First-principles data

Calculations on the third transition state in the aqueous cleavage of the Si-Si bond of Si(OH)-Si at a corner of a ten-atom cage cut from silicon and capped with H, as on a (111) face (a cluster model of silicon) by water (helped by H3PO4) (3 further explicit waters, etchant at 1 mol/L, associative path; at this point: 2 H transfers) with ωB97M-V/SMD//B3LYP-D4 yield an IAO charge on the central Si atom of 1.08 e and an intrinsic atomic orbital (IAO) charge of the departing silicon of -0.14 e.

With ωB97X-D3(BJ), we obtain for the reactant-side complex (gas-phase ligand exchange, Rh(CH$_{2}$CHCH$_{2}$)(CO)$_{2}$ + Ga(CH$_{3}$)$_{3}$ → Rh(CH$_{3}$)(CO)$_{2}$ + Ga(CH$_{2}$CHCH$_{2}$)(CH$_{3}$)$_{2}$) (spin singlet) a S − S(separated reactants) at 298 K and 1 bar of -185.6 J/(mol K), a length of the additional Rh-Ga bond between the two reactants of 2.73 Å, a Mayer bond order (MBO) of the additional Rh–Ga bond linking the reactants of 0.17 and a q$_{Hirshfeld}$ (first reactant fragment) of 0.25 e.

Calculations on an O atom (neighbours Ga at 1.74 Å (which has 3 O), Zn at 1.95 Å (4 O), Zn at 2.00 Å (4 O); 3.03 Å from the defect) at an O vacancy (charge +2; the missing O was bonded to 1 In, 1 Ga and 1 Zn; nearest metals Zn at 2.2 Å, Ga at 2.5 Å, In at 2.7 Å, Ga at 3.2 Å and In at 3.4 Å) in amorphous InGaZnO4 (cooled at 3 K/ps) (1 eV broadening, energy scale calibrated to ZnO's measured peak) with LAK with a full core hole on r²SCAN geometries (remark: not checked against measurements; a learned potential made the glass) yield an O K-edge absorption cross section at the 1st of 4 peaks of 0.77 Mb, an O K-edge XANES peak height (absolute cross section, 2nd of 4 peaks) of 0.77 Mb, an O K-edge XANES peak cross-section (peak 3 of 4) of 0.82 Mb and an O K-edge NEXAFS peak height (absolute cross section, 4th of 4 peaks) of 0.55 Mb.

With r2SCAN meta-GGA, we obtain for I bound to the Ni vacancy in Ni$_{2}$Al$_{3}$ (P-3m1) (I coordinated by 4 Ni and 5 Al, one Al displaced from its site onto the Ni sublattice, vacancy formation energy included, I referenced to I2 gas and removed Ni to elemental Ni) (remark: not checked against measurements) an energy of solution ΔE$_{sol}$ (ZPE not included) of 5.24 eV and a solution energy E$_{sol}$ including zero-point energy of 5.26 eV.

Calculations on N2 adsorbed on Rh(111) precovered with 1.3 hfac per nm² (1.57 nm² cell, hfac: hexafluoroacetylacetonate) with rev-vdW-DF2 (remark: this method missed its lab check on clean surfaces; the clean surface's cell may differ in width) yield a ΔE$_{ads}$ relative to the clean surface (positive = weaker adsorption) of -0.06 eV.

With r²SCAN+rVV10//rev-vdW-DF2, we obtain for Al(C$_{2}$H$_{5}$)$_{3}$ adsorbed on the Al/Ru-terminated RuAl(110) surface (remark: the same calculation in rev-vdW-DF2 missed its lab check; the slab's lower magnetic state isn't used) an E$_{ad}$ (negative = bound) of -2.76 eV and an energy of formation from Al(s), CH$_{4}$(g) and H$_{2}$(g) of 2.12 eV.

With PBE0-D3(BJ)/SMD//B3LYP-D4, we obtain for the wet-etch step in which HCl in water breaks the Cd-Te bond of the CdTe cluster model Cd(OH)(H$_{2}$O)$_{2}$-TeH (3 additional explicit water molecules, 1 M preassociated etchant, incoming ligand binds to the metal first) (remark: this method missed its lab check; the metal has fewer neighbors than in many solids, so may react far more easily than its film; the metal may hold too few waters; ωB97M-V's barriers on metals are below measured ones) a Gibbs free energy of activation ΔG‡ at 25 °C for the greatest climb from the reactants or any previously reached minimum of 66.0 kJ mol⁻¹ and a log10 of the per-bond transition state theory rate in s⁻¹ at 25 °C with 1 M preformed etchant complex of 1.2.

Calculations on diffusion of the pair of substitutional Cu and a vacancy on Ni sites along the Σ3 (112)[1-10] symmetric tilt grain boundary in CsCl-type NiAl with RPBE (remark: not checked against measurements; may depend on the cell's width) yield an energy change on moving the defect from bulk NiAl to the boundary (negative if energetically favourable) of -0.15 eV.

Calculations on Hf$_{0.5}$Zr$_{0.5}$O$_{2}$ in the tetragonal P42/nmc structure with Sc replacing 12.5% of the cations, charge-balanced by vacancies on 3.12% of the O sites (coherent with the (001) plane of the polar phase at -2% biaxial strain, in its own most stable orientation, one SQS supercell (Hf$_{14}$Zr$_{14}$Sc$_{4}$O$_{62}$)) with HSE06 on r²SCAN+rVV10 geometries (remark: not checked against measurements; the polar phase is strongly distorted) yield a ΔE$_{HOMO}$ relative to the polar Pca2_1 film, aligned at the anions of -0.13 eV and a CBM relative to the polar Pca21 film's CBM, anion-aligned of 0.26 eV.

With r²SCAN ΔSCF, we obtain for a Zn atom (neighbours O at 1.92, 1.95 and 1.97 Å; H at 1.81 Å; nearest metal Zn at 3.06 Å; 1.81 Å from the defect) at interstitial H (charge -1; as H on metal; nearest metals Zn at 1.8 Å, In at 1.9 Å, Zn at 2.3 Å, Zn at 2.9 Å and In at 3.5 Å) in amorphous In-Zn-O with In:Zn = 2:1 (remark: not checked against measurements; a learned potential made the glass; usually not the lowest form at this charge; without the cell's charged background, about 0.2 eV higher per unit of positive charge) a Zn 2p XPS binding energy shift vs. the mean over Zn atoms in the defect-free film of 0.35 eV.

Calculations on Mn migration by the vacancy mechanism in ZrC (Fm-3m) (on C's site, paired with a vacancy of C) with r2SCAN meta-GGA (remark: not checked against measurements) yield a binding energy of the solute–vacancy pair (positive values mean binding) of 0.24 eV.

Calculations on H$_{3}$PO$_{4}$-induced Zr–N bond rupture in the oxidized zirconium nitride surface model Zr(OH)$_{3}$-NHZr(OH)$_{3}$ under aqueous conditions (3 additional explicit waters, etchant concentration 1 mol/L, via initial coordination of the entering group to the metal) with LC-ωPBE-D3(BJ)/SMD//B3LYP-D4 (remark: this method missed its lab check; the change with temperature is unreliable; the metal has fewer neighbors than in many solids, so may react far more easily than its film; the metal may hold too few waters; ωB97M-V's barriers on metals are below measured ones; forms with a further bridge, which can be much lower, were left out) yield a log10(k$_{Eyring}$/s⁻¹) per bond at 80 °C with 1 mol/L etchant of 2.9.

With r²SCAN+rVV10, we obtain for the band of the bend of CH bonded to two C and Co (mixed with the C-C stretch of CH bonded to two C and Co; the 4th highest in wavenumber of 6 such; 2 modes per cell) at the reacting site after the step CoCp(CO)2 → Co(C5H5)(CO)* + CO* on clean (0001) surface of ruthenium (simulation cell of 1.0 nm²) (remark: such values missed their lab check in r2SCAN+rVV10; the product may have lower forms) a lowest harmonic frequency in the band of 1013 cm⁻¹ and a highest harmonic frequency in the band of 1019 cm⁻¹.

Calculations on Re on Cd's site in zinc-blende CdTe (F-43m) (net spin 0 μB at charge +1 and 1 μB at charge 0, in a metastable form at charge 0) with HISS (remark: a lower electronic state was found) yield a ΔQ in the one-dimensional configuration coordinate diagram (+1/0) of 4.48 amu^½ Å and a maximum atomic displacement between charge states +1 and 0 of 0.20 Å.

With binary-encounter-Bethe (BEB) theory on G0W0 levels//ωB97X-D3(BJ), we obtain for gaseous Bi(vinyl)2 (name: divinylbismuth) (remark: not checked against measurements) a Maxwellian-averaged ionization rate coefficient at an electron temperature of 2 eV of 1.1e-15 m³/s, a Maxwellian-averaged ionization rate coefficient at an electron temperature of 3 eV of 6.4e-15 m³/s, a Maxwellian-averaged ionization rate coefficient at an electron temperature of 5 eV of 3.2e-14 m³/s and a Maxwellian-averaged ionization rate coefficient at an electron temperature of 10 eV of 1.4e-13 m³/s.

Calculations on the point defect Li$_{\mathrm{i}}$ in InN with HSE06 hybrid DFT (remark: a lower state may be missing; this method missed its lab check) yield a most positive thermodynamically stable charge state of 1 e and a lowest charge state that is stable of 0.00 e.